Simulation summary

## InN (P63mc) with Te on 6.25% of the N sites (2.0×10²¹ cm⁻³), periodic array of neutral dopants, at the undoped r2SCAN lattice, no spin-orbit coupling
LAK on r2SCAN geometries results
remark: the same calculation in HSE06 missed its lab check
optical effective mass along c (undoped host with as many electrons in rigid bands): 0.532 m_e
optical effective mass perpendicular to c (undoped host with as many electrons in rigid bands): 0.569 m_e

## Ta-doped α-Ga2O3 (R-3c) with 3.12% of the Ga sites substituted (1.3×10²¹ cm⁻³), periodic array of neutral dopants, at the undoped r2SCAN lattice, site symmetry 1, no spin-orbit coupling
r²SCAN results
remark: the same calculation in HSE06 missed its lab check; another form is close in energy, and other methods may prefer it
optical effective mass along c (undoped host with as many electrons in rigid bands): 0.454 m_e
optical effective mass perpendicular to c (undoped host with as many electrons in rigid bands): 0.431 m_e

## InN in the P63mc structure containing 4.5×10²⁰ carbon impurities per cubic centimeter on 1.39% of the indium lattice positions, periodic array of neutral dopants, at the undoped r2SCAN lattice, site symmetry m, no spin-orbit coupling
LAK on r2SCAN geometries results
remark: the same calculation in HSE06 missed its lab check
optical effective mass along c (undoped host with as many electrons in rigid bands): 0.307 m_e
optical effective mass perpendicular to c (undoped host with as many electrons in rigid bands): 0.334 m_e

## Si3Ge:B (P-4m2, [B] = 1.9×10²⁰ cm⁻³, 0.521% of Si sites), ordered alloy, periodic array of neutral dopants, site beside 4 Si, at the undoped r2SCAN lattice, site symmetry -42m, no spin-orbit coupling
r²SCAN results
remark: the same calculation in HSE06 missed its lab check; another form is close in energy, and other methods may prefer it
optical effective mass along c (undoped host with as many holes in rigid bands): 0.312 m_e
optical effective mass perpendicular to c (undoped host with as many holes in rigid bands): 0.317 m_e

## Ta-doped Zn2SnO4 (P4122) with 6.25% of the Sn sites substituted (7.7×10²⁰ cm⁻³), periodic array of neutral dopants, at the undoped r2SCAN lattice, no spin-orbit coupling
LAK on r2SCAN geometries results
remark: the same calculation in HSE06 missed its lab check
optical effective mass along c (undoped host with as many electrons in rigid bands): 0.403 m_e
optical effective mass perpendicular to c (undoped host with as many electrons in rigid bands): 0.398 m_e

## α-Ga2O3 (R-3c) with Ge on 1.56% of the Ga sites (6.5×10²⁰ cm⁻³), periodic array of neutral dopants, at the undoped r2SCAN lattice, no spin-orbit coupling
LAK on r2SCAN geometries results
remark: the same calculation in HSE06 missed its lab check
optical effective mass along c (undoped host with as many electrons in rigid bands): 0.389 m_e
optical effective mass perpendicular to c (undoped host with as many electrons in rigid bands): 0.371 m_e

## wurtzite CdS, space group P6₃mc (No. 186), doped with Al at 2.78% of the Cd sites (5.5×10^20 cm^-3), periodic array of neutral dopants, at the undoped r2SCAN+rVV10 lattice, no spin-orbit coupling
LAK on r2SCAN geometries results
remark: the same calculation in HSE06 missed its lab check
optical effective mass along c (undoped host with as many electrons in rigid bands): 0.364 m_e
optical effective mass perpendicular to c (undoped host with as many electrons in rigid bands): 0.393 m_e

## InAlP2 (P-4m2) with Si on 6.25% of the P sites (1.4×10²¹ cm⁻³), ordered alloy, periodic array of neutral dopants, at the undoped r2SCAN lattice, no spin-orbit coupling
LAK on r2SCAN geometries results
remark: the same calculation in HSE06 missed its lab check
optical effective mass along c (undoped host with as many holes in rigid bands): 0.758 m_e
optical effective mass perpendicular to c (undoped host with as many holes in rigid bands): 0.720 m_e

## Si3Ge:Sb (P-4m2, [Sb] = 3.8×10²⁰ cm⁻³, 1.04% of Si sites), ordered alloy, periodic array of neutral dopants, site beside 2 Si and 2 Ge, at the undoped r2SCAN lattice, site symmetry mm2, no spin-orbit coupling
HSE06 on r2SCAN geometries results
remark: this method missed its lab check; another form is close in energy, and other methods may prefer it
optical effective mass along c (undoped host with as many electrons in rigid bands): 0.350 m_e
optical effective mass perpendicular to c (undoped host with as many electrons in rigid bands): 0.470 m_e

## P3̅m1 HfS2 with Cl at 6.2×10²⁰ cm⁻³ on 2.08% of S sites, bulk layered crystal, periodic array of neutral dopants, at the undoped r2SCAN+rVV10 lattice, no spin-orbit coupling
LAK on r2SCAN+rVV10 geometries results
remark: the same calculation in HSE06 missed its lab check
optical effective mass along c (undoped host with as many electrons in rigid bands): 3.81 m_e
optical effective mass perpendicular to c (undoped host with as many electrons in rigid bands): 0.520 m_e

## Zr-doped 2H-MoS2 (P63/mmc, 12.5% of Mo sites substituted, 2.3×10²¹ cm⁻³), bulk layered crystal, periodic array of neutral dopants, at the undoped r2SCAN+rVV10 lattice, no spin-orbit coupling
TASK on r2SCAN+rVV10 geometries results
remark: the same calculation in HSE06 missed its lab check
optical effective mass along c (undoped host with as many holes in rigid bands): 1.73 m_e
optical effective mass perpendicular to c (undoped host with as many holes in rigid bands): 0.889 m_e

## InAlP2 (P-4m2) with Si on 6.25% of the In sites (6.8×10²⁰ cm⁻³), ordered alloy, periodic array of neutral dopants, at the undoped r2SCAN lattice, no spin-orbit coupling
TASK on r2SCAN geometries results
remark: the same calculation in HSE06 missed its lab check
optical effective mass along c (undoped host with as many electrons in rigid bands): 0.373 m_e
optical effective mass perpendicular to c (undoped host with as many electrons in rigid bands): 0.539 m_e

## GaAlAs2 (P-4m2) with Si on 3.12% of the Ga sites (3.4×10²⁰ cm⁻³), ordered alloy, periodic array of neutral dopants, at the undoped r2SCAN lattice, no spin-orbit coupling
LAK on r2SCAN geometries results
remark: the same calculation in HSE06 missed its lab check
optical effective mass along c (undoped host with as many electrons in rigid bands): 0.362 m_e
optical effective mass perpendicular to c (undoped host with as many electrons in rigid bands): 0.290 m_e

## wurtzite CdSe (P63mc) with In on 6.25% of the Cd sites (1.1×10²¹ cm⁻³), periodic array of neutral dopants, at the undoped r2SCAN+rVV10 lattice, no spin-orbit coupling
TASK on r2SCAN geometries results
remark: the same calculation in HSE06 missed its lab check
optical effective mass along c (undoped host with as many electrons in rigid bands): 0.441 m_e
optical effective mass perpendicular to c (undoped host with as many electrons in rigid bands): 0.492 m_e

## Si3Ge (P-4m2) containing 1.5×10²¹ Tl atoms/cm³ in place of 4.17% of the Si atoms, ordered alloy, periodic array of neutral dopants, site beside 2 Si and 2 Ge, at the undoped r2SCAN lattice, site symmetry mm2, no spin-orbit coupling
TASK on r2SCAN geometries results
remark: the same calculation in HSE06 missed its lab check; another form is close in energy, and other methods may prefer it
optical effective mass along c (undoped host with as many holes in rigid bands): 0.344 m_e
optical effective mass perpendicular to c (undoped host with as many holes in rigid bands): 0.343 m_e

## anatase TiO2 (I41/amd) with W on 3.12% of the Ti sites (9.1×10²⁰ cm⁻³), periodic array of neutral dopants, at the undoped r2SCAN lattice, no spin-orbit coupling
LAK on r2SCAN geometries results
remark: the same calculation in HSE06 missed its lab check
optical effective mass along c (undoped host with as many electrons in rigid bands): 13.5 m_e
optical effective mass perpendicular to c (undoped host with as many electrons in rigid bands): 0.782 m_e

## InAlP2 (P-4m2) with Si on 3.12% of the Al sites (3.4×10²⁰ cm⁻³), ordered alloy, periodic array of neutral dopants, at the undoped r2SCAN lattice, no spin-orbit coupling
TASK on r2SCAN geometries results
remark: the same calculation in HSE06 missed its lab check
optical effective mass along c (undoped host with as many electrons in rigid bands): 0.390 m_e
optical effective mass perpendicular to c (undoped host with as many electrons in rigid bands): 0.590 m_e

## InGaZnO4 (R3m) with Ta on 11.1% of the Ga sites (1.4×10²¹ cm⁻³), crystal with Ga and Zn in separate layers, periodic array of neutral dopants, at the undoped r2SCAN lattice, site symmetry m, no spin-orbit coupling
r²SCAN results
remark: the same calculation in HSE06 missed its lab check; another form is close in energy, and other methods may prefer it
optical effective mass along c (undoped host with as many electrons in rigid bands): 1.01 m_e
optical effective mass perpendicular to c (undoped host with as many electrons in rigid bands): 0.540 m_e

## Ga:CdSe in the wurtzite (P6₃mc) phase at [Ga] = 1.1×10²¹ cm⁻³ (6.25% of the Cd sites), periodic array of neutral dopants, at the undoped r2SCAN+rVV10 lattice, no spin-orbit coupling
r²SCAN results
remark: the same calculation in HSE06 missed its lab check
optical effective mass along c (undoped host with as many electrons in rigid bands): 0.449 m_e
optical effective mass perpendicular to c (undoped host with as many electrons in rigid bands): 0.481 m_e